Calculated properties

monoclinic (P21/c) HfO2 with Al on 6.25% of the cation sites and compensating vacancies on 1.56% of the O sites, with the dopants filling adjacent cation planes in turn, normal to the polar phase's b axis, stress-free, Hf30Al2O63 cell | r2SCAN+rVV10 | ECN(Al): 4.6 | average length of bonds to Al: 1.887 Å | ECN(Hf): 6.5 | average length of bonds to Hf: 2.117 Å | ECN(O): 3.3 | average length of bonds to O: 2.102 Å
wurtzite AlN with 4.17% Mg and 4.17% Si on the cation sublattice, stress-free, one quasi-random Al44Mg2Si2N48 cell | r2SCAN+rVV10 | ECN(Al): 4.0 | average length of bonds to Al: 1.888 Å | ECN(Mg): 4.0 | average length of bonds to Mg: 2.028 Å | ECN(Si): 4.0 | average length of bonds to Si: 1.774 Å
zinc blende AlN with In on 8.33% of the cation sites, stress-free, one quasi-random Al44In4N48 cell | r2SCAN+rVV10 | ECN(Al): 4.0 | average length of bonds to Al: 1.895 Å | ECN(In): 4.0 | average length of bonds to In: 2.109 Å | ECN(N): 3.9 | average length of bonds to N: 1.904 Å
Sc-doped wurtzite AlN with Sc on 4.17% of cation sites, stress-free, one quasi-random Al46Sc2N48 cell | r2SCAN+rVV10 | ECN(Al): 4.0 | average length of bonds to Al: 1.892 Å | ECN(Sc): 4.0 | average length of bonds to Sc: 2.049 Å | ECN(N): 4.0 | average length of bonds to N: 1.895 Å
rs-Al0.75Sc0.25N with 12.5 cation% Y, stress-free, one quasi-random Al30Sc12Y6N48 cell | r2SCAN+rVV10 | ECN(Al): 5.5 | average length of bonds to Al: 2.070 Å | ECN(Sc): 5.7 | average length of bonds to Sc: 2.184 Å | ECN(Y): 5.8 | average length of bonds to Y: 2.280 Å
wurtzite AlN with 16.7% Mg and 16.7% Hf on the cation sublattice, stress-free, one quasi-random Al32Mg8Hf8N48 cell | r2SCAN+rVV10 | ECN(Al): 3.9 | average length of bonds to Al: 1.902 Å | ECN(Mg): 3.9 | average length of bonds to Mg: 2.060 Å | ECN(Hf): 4.0 | average length of bonds to Hf: 2.042 Å
Hf-substituted Al0.67Sc0.33N in the rocksalt structure (cation-site occupancy: 6.25% Hf, 2.08% compensating vacancies), stress-free, one quasi-random Al28Sc16Hf3N48 cell | r2SCAN+rVV10 | ECN(Al): 5.8 | average length of bonds to Al: 2.073 Å | ECN(Sc): 5.8 | average length of bonds to Sc: 2.172 Å | ECN(Hf): 5.9 | average length of bonds to Hf: 2.152 Å
sphalerite-type AlN with Sc occupying 66.7% of the cation sublattice, stress-free, one quasi-random Sc32Al16N48 cell | r2SCAN+rVV10 | ECN(Al): 4.0 | average length of bonds to Al: 1.931 Å | ECN(Sc): 4.0 | average length of bonds to Sc: 2.089 Å | ECN(N): 3.8 | average length of bonds to N: 2.021 Å
zinc blende AlN with Sr on 4.17% of the cation sites and Sn on 4.17% of the cation sites, stress-free, one quasi-random Al44Sr2Sn2N48 cell | r2SCAN+rVV10 | ECN(Al): 4.0 | average length of bonds to Al: 1.899 Å | ECN(Sn): 4.0 | average length of bonds to Sn: 2.053 Å | ECN(Sr): 4.0 | average length of bonds to Sr: 2.320 Å
monoclinic (P21/c) Hf0.5Zr0.5O2 where Al and Si occupy 6.25% and 3.12% of the cation sites and compensating vacancies occupy 1.56% of the O sites, stress-free, one quasi-random Zr15Hf14Al2SiO63 cell | r2SCAN+rVV10 | ECN(Al): 5.2 | average length of bonds to Al: 1.930 Å | ECN(Hf): 6.4 | average length of bonds to Hf: 2.115 Å | ECN(Zr): 6.3 | average length of bonds to Zr: 2.121 Å
Nd-doped wurtzite AlN with Nd on 33.3% of cation sites, stress-free, one quasi-random Al32Nd16N48 cell | r2SCAN+rVV10 | ECN(Al): 3.9 | average length of bonds to Al: 1.928 Å | ECN(Nd): 4.0 | average length of bonds to Nd: 2.319 Å | ECN(N): 3.1 | average length of bonds to N: 1.963 Å
rock salt Al0.83Sc0.17N with O on 12.5% of the anion sites and compensating vacancies on 4.17% of the cation sites, stress-free, one quasi-random Al38Sc8N42O6 cell | r2SCAN+rVV10 | ECN(Al): 5.8 | average length of bonds to Al: 2.029 Å | ECN(Sc): 5.9 | average length of bonds to Sc: 2.134 Å | ECN(N): 5.7 | average length of bonds to N: 2.045 Å
rock salt AlN with Hf on 4.17% of the cation sites and C on 4.17% of the anion sites, stress-free, one quasi-random Al46Hf2C2N46 cell | r2SCAN+rVV10 | ECN(Al): 6.0 | average length of bonds to Al: 2.031 Å | ECN(Hf): 5.9 | average length of bonds to Hf: 2.130 Å | ECN(N): 5.9 | average length of bonds to N: 2.034 Å
Gd-doped wurtzite AlN with Gd on 33.3% of cation sites, (0001) film at -2% biaxial strain, one quasi-random Al32Gd16N48 cell | r2SCAN+rVV10 | ECN(Al): 3.9 | average length of bonds to Al: 1.910 Å | ECN(Gd): 4.0 | average length of bonds to Gd: 2.245 Å | ECN(N): 3.3 | average length of bonds to N: 1.951 Å
rs-AlN with 25 cation% Y, stress-free, one quasi-random Al36Y12N48 cell | r2SCAN+rVV10 | ECN(Al): 5.1 | average length of bonds to Al: 2.034 Å | ECN(Y): 5.7 | average length of bonds to Y: 2.303 Å | ECN(N): 4.8 | average length of bonds to N: 2.072 Å
wurtzite AlN with 25% Mg and 25% Hf on the cation sublattice, stress-free, one quasi-random Al24Mg12Hf12N48 cell | r2SCAN+rVV10 | ECN(Al): 3.9 | average length of bonds to Al: 1.905 Å | ECN(Mg): 3.9 | average length of bonds to Mg: 2.076 Å | ECN(Hf): 4.0 | average length of bonds to Hf: 2.052 Å
wurtzite AlN with 4.17% Mg and 4.17% Sn on the cation sublattice, stress-free, one quasi-random Al44Mg2Sn2N48 cell | r2SCAN+rVV10 | ECN(Al): 4.0 | average length of bonds to Al: 1.892 Å | ECN(Mg): 4.0 | average length of bonds to Mg: 2.036 Å | ECN(Sn): 4.0 | average length of bonds to Sn: 2.039 Å
wurtzite AlN with 8.33% Mg and 8.33% Zr on the cation sublattice, (0001) film at +1% biaxial strain, one quasi-random Al40Mg4Zr4N48 cell | r2SCAN+rVV10 | ECN(Al): 4.0 | average length of bonds to Al: 1.905 Å | ECN(Mg): 4.0 | average length of bonds to Mg: 2.067 Å | ECN(Zr): 4.0 | average length of bonds to Zr: 2.065 Å
polar orthorhombic (Pca21) Hf0.5Zr0.5O2 with Al on 6.25% of the cation sites and compensating vacancies on 1.56% of the O sites, clamped to the polar phase's (001) plane at 0% biaxial strain, in its own lowest orientation, one quasi-random Hf15Zr15Al2O63 cell | r2SCAN+rVV10 | ECN(Al): 5.0 | average length of bonds to Al: 1.901 Å | ECN(Hf): 6.6 | average length of bonds to Hf: 2.126 Å | ECN(Zr): 6.5 | average length of bonds to Zr: 2.135 Å
wurtzite AlN with 12.5% B and 12.5% La on the cation sublattice, stress-free, one quasi-random Al36B6La6N48 cell | r2SCAN+rVV10 | ECN(Al): 3.9 | average length of bonds to Al: 1.902 Å | ECN(La): 4.0 | average length of bonds to La: 2.352 Å | ECN(B): 3.0 | average length of bonds to B: 1.495 Å
wurtzite Al0.75Sc0.25N with B on 8.33% of the cation sites, (0001) film at 0% biaxial strain, one quasi-random Al32Sc12B4N48 cell | r2SCAN+rVV10 | ECN(Al): 3.9 | average length of bonds to Al: 1.897 Å | ECN(B): 2.9 | average length of bonds to B: 1.507 Å | ECN(Sc): 4.0 | average length of bonds to Sc: 2.073 Å
tetragonal (P42/nmc) ZrO2 co-doped with 6.25 at.% Al and 6.25 at.% Ta (cation basis), stress-free, one quasi-random Zr28Al2Ta2O64 cell | r2SCAN+rVV10 | ECN(Al): 4.0 | average length of bonds to Al: 1.812 Å | ECN(Zr): 6.3 | average length of bonds to Zr: 2.134 Å | ECN(Ta): 6.0 | average length of bonds to Ta: 2.006 Å
perovskite PrAlO3, stress-free, space group R-3c | r2SCAN+rVV10 (remark: not checked against measurements) | effective co-ordination number of aluminum: 6 | maximum deviation of aluminum from its ideal crystallographic position: 0.00 Å | maximum deviation of oxygen from its ideal crystallographic position: 0.22 Å
wz-Al0.75Sc0.25N with Zr and compensating vacancies on 6.25% and 2.08% of the cation lattice sites, respectively, (0001) film at -3% biaxial strain, one quasi-random Al32Sc12Zr3N48 cell | r2SCAN+rVV10 | ECN(Al): 4.0 | average length of bonds to Al: 1.881 Å | ECN(Sc): 3.9 | average length of bonds to Sc: 2.056 Å | ECN(Zr): 4.4 | average length of bonds to Zr: 2.084 Å
Ga-doped wurtzite Al0.75Sc0.25N with Ga on 16.7% of cation sites, (0001) film at -3% biaxial strain, one quasi-random Al28Sc12Ga8N48 cell | r2SCAN+rVV10 | ECN(Al): 4.0 | average length of bonds to Al: 1.877 Å | ECN(Ga): 4.0 | average length of bonds to Ga: 1.934 Å | ECN(Sc): 4.0 | average length of bonds to Sc: 2.047 Å
rs-Al0.83Sc0.17N with 8.33 cation% Y, stress-free, one quasi-random Al36Sc8Y4N48 cell | r2SCAN+rVV10 | ECN(Al): 5.8 | average length of bonds to Al: 2.064 Å | ECN(Sc): 5.8 | average length of bonds to Sc: 2.163 Å | ECN(Y): 5.9 | average length of bonds to Y: 2.252 Å
layered hexagonal phase of AlN with an antimony cation fraction of 16.7%, constrained to stay flat, stress-free, one quasi-random Al40Sb8N48 cell | r2SCAN+rVV10 | ECN(Al): 4.4 | average length of bonds to Al: 1.957 Å | ECN(Sb): 3.8 | average length of bonds to Sb: 2.170 Å | ECN(N): 4.2 | average length of bonds to N: 1.972 Å
sphalerite-type Al0.75Sc0.25N with B occupying 2.08% of the cation sublattice, stress-free, one quasi-random Al35Sc12BN48 cell | r2SCAN+rVV10 | ECN(Al): 4.0 | average length of bonds to Al: 1.905 Å | ECN(Sc): 4.0 | average length of bonds to Sc: 2.065 Å | ECN(B): 3.9 | average length of bonds to B: 1.663 Å
Lu-doped wurtzite Al0.83Sc0.17N with Lu on 8.33% of cation sites, stress-free, one quasi-random Al36Sc8Lu4N48 cell | r2SCAN+rVV10 | ECN(Al): 4.0 | average length of bonds to Al: 1.906 Å | ECN(Lu): 4.0 | average length of bonds to Lu: 2.141 Å | ECN(Sc): 4.0 | average length of bonds to Sc: 2.074 Å
In-doped wurtzite Al0.67Sc0.33N with In on 12.5% of cation sites, stress-free, one quasi-random Al26Sc16In6N48 cell | r2SCAN+rVV10 | ECN(Al): 4.0 | average length of bonds to Al: 1.911 Å | ECN(Sc): 4.0 | average length of bonds to Sc: 2.084 Å | ECN(In): 4.0 | average length of bonds to In: 2.139 Å
layered hexagonal (held flat) AlN with B on 25% of the cation sites, stress-free, one quasi-random Al36B12N48 cell | r2SCAN+rVV10 | ECN(Al): 3.7 | average length of bonds to Al: 1.873 Å | ECN(B): 2.9 | average length of bonds to B: 1.508 Å | ECN(N): 2.6 | average length of bonds to N: 1.685 Å
Gd-doped wurtzite AlN with Gd on 16.7% of cation sites, (0001) film at 0% biaxial strain, one quasi-random Al40Gd8N48 cell | r2SCAN+rVV10 | ECN(Al): 4.0 | average length of bonds to Al: 1.909 Å | ECN(Gd): 4.0 | average length of bonds to Gd: 2.238 Å | ECN(N): 3.6 | average length of bonds to N: 1.924 Å